mBEEF run on CuSiO₃ [#51], under biaxial strain of -2.4% in the (001) plane (remark: not the ground state; doubtful) finished: orientationally averaged effective hole mass (harmonic average) = 2.034 mₑ
r2SCAN+D3(BJ) run on Al6Si5 [R-3c], on the lattice of Al6Ge5 finished: orientationally averaged effective hole mass (harmonic average) = 0.364 mₑ
DFT (r2SCAN) run on ordered CuInSeTe₀.₅S₀.₅ [#1] (remark: doubtful: the gap is so narrow that the bands may be inverted) finished: orientationally averaged effective hole mass (harmonic average) = 0.343 mₑ
DFT-PBEsol run on sodium scandium tin oxide NaScSn₂O₆ [#123] finished: orientationally averaged effective hole mass (harmonic average) = 1.473 mₑ
DFT (LDA) run on barium indium gallium oxide Ba₂InGaO₅ [#8], under biaxial strain of +1% in the (001) plane finished: orientationally averaged effective hole mass (harmonic average) = 3.735 mₑ
hybrid DFT (HSE06) run on ZrCaSeO₆ [#149], under biaxial strain of -0.8% in the (11-20) plane (remark: doubtful) finished: orientationally averaged effective hole mass (harmonic average) = 6.013 mₑ
DFT (r2SCAN) run on indium sulfide In₂S₃ [#9], uniaxial strain ∥ [010]: -4.5%, transverse dimensions constant finished: orientationally averaged effective hole mass (harmonic average) = 0.811 mₑ, energy relative to the unstrained structure = 8.203 meV/atom, uniaxial stress σ (positive in tension) = -2.263 GPa
DFT (r2SCAN) run on silver calcium gallium telluride AgCa₂GaTe₄ [#121] (remark: doubtful) finished: orientationally averaged effective hole mass (harmonic average) = 1.669 mₑ
DFT-PBEsol run on ordered Ga₀.₄Al₀.₆As₀.₂Sb₀.₈ [#8], -2% strain applied along the [010] axis finished: orientationally averaged effective hole mass (harmonic average) = 0.106 mₑ, energy relative to the unstrained structure = 2.998 meV/atom, uniaxial stress σ (positive in tension) = -1.718 GPa
DFT-PBEsol run on cesium barium cadmium selenide Cs₂BaCd₂Se₄ [#12] (remark: doubtful) finished: orientationally averaged effective hole mass (harmonic average) = 1.149 mₑ
PBEsol+D3 run on C21H12OTe2 [P2/c] finished: orientationally averaged effective hole mass (harmonic average) = 1.164 mₑ
MGGAC run on Ga₄B₄As₆BiSb [#6] finished: orientationally averaged effective hole mass (harmonic average) = 0.196 mₑ
TASK run on LiTiPtGa intermetallic [#216], same cell size and shape as LiZrPtGa finished: orientationally averaged effective hole mass (harmonic average) = 0.898 mₑ, median energy of optical transitions = 2.803 eV
DFT (r2SCAN) run on CuS₂O₇ [#2], pressurized to 3 GPa (remark: doubtful) finished: orientationally averaged effective hole mass (harmonic average) = 4.729 mₑ
DFT (LDA) run on Sr2Ge3O8 [C2/m] (remark: doubtful) finished: orientationally averaged effective hole mass (harmonic average) = 2.734 mₑ
DFT (r2SCAN) run on yttrium tantalum oxide Y₃TaO₇ [#63], strained +4.5% in shear between [001] and [100] finished: orientationally averaged effective hole mass (harmonic average) = 1.792 mₑ, energy relative to the unstrained structure = 8.576 meV/atom, stress in shear = 4.612 GPa
DFT (LDA) run on sodium beryllium tin phosphide Na₂BeSnP₂ [#156] finished: orientationally averaged effective hole mass (harmonic average) = 0.291 mₑ
DFT (r2SCAN) run on strontium manganese oxide Sr₂MnO₃ [#15], under biaxial strain of +1% in the (001) plane (remark: not the ground state; doubtful) finished: orientationally averaged effective hole mass (harmonic average) = 4.180 mₑ
rev-vdW-DF2 run on Ga₃Se₂S [#156], under biaxial strain of -0.75% in the (0001) plane finished: orientationally averaged effective hole mass (harmonic average) = 0.270 mₑ, energy relative to the unstrained structure = 1.091 meV/atom, average in-plane stress (tensile positive) = -0.878 GPa
DFT (LDA) run on ordered AlP₀.₄As₀.₄Sb₀.₂ [#5] finished: orientationally averaged effective hole mass (harmonic average) = 0.327 mₑ
rev-vdW-DF2 run on ordered In₀.₇₅Ga₀.₂₅Se₀.₇₅S₀.₂₅ [#8], under biaxial strain of -2% in the (100) plane finished: orientationally averaged effective hole mass (harmonic average) = 0.215 mₑ, energy relative to the unstrained structure = 6.160 meV/atom, average in-plane stress (tensile positive) = -1.782 GPa
DFT (r2SCAN) run on BiBa₅SbO₂ [#8] (remark: doubtful) finished: orientationally averaged effective hole mass (harmonic average) = 1.410 mₑ
WC run on Sr₄Si₃O₁₀ [#139] finished: orientationally averaged effective hole mass (harmonic average) = 1.101 mₑ
DFT-PBEsol run on ordered In₀.₁₂₅Ga₀.₆₂₅Al₀.₂₅As [#5] finished: orientationally averaged effective hole mass (harmonic average) = 0.104 mₑ
MGGAC run on gold indium sulfide AuInS₂ [#84], (001) plane strained biaxially by +1%, remaining dimensions unchanged (remark: doubtful) finished: orientationally averaged effective hole mass (harmonic average) = 1.567 mₑ
TASK run on silver tin chloride AgSnCl₃ [#1] (remark: doubtful) finished: orientationally averaged effective hole mass (harmonic average) = 1.449 mₑ
rMGGAC run on RbBrCl₂ [#166], under biaxial strain of -1% in the (0001) plane (remark: doubtful) finished: orientationally averaged effective hole mass (harmonic average) = 2.521 mₑ
rVV10 run on Sb₄TeSe₃Br₄ [#156] finished: orientationally averaged effective hole mass (harmonic average) = 0.577 mₑ
DFT-PBEsol run on Sc5Ga3N8 [C222] finished: orientationally averaged effective hole mass (harmonic average) = 0.459 mₑ, median energy of optical transitions = 5.079 eV
DFT-PBEsol run on strontium palladium fluoride SrPdF₆ [#166] (remark: doubtful) finished: orientationally averaged effective hole mass (harmonic average) = 4.553 mₑ
SCAN+rVV10 run on ordered RhSbSe₀.₂₅S₀.₇₅ [#146], under biaxial strain of -1.5% in the (0001) plane finished: orientationally averaged effective hole mass (harmonic average) = 0.362 mₑ
HLE17 run on C₅N₄ [#161], pressurized to 2 GPa (remark: doubtful) finished: orientationally averaged effective hole mass (harmonic average) = 3.648 mₑ